With r²SCAN, we obtain for the (3 3 -1) surface plane of Li$_5$NbO$_5$ (lithium niobium oxide) [C2/m] a surface formation energy of 0.74 J m-2.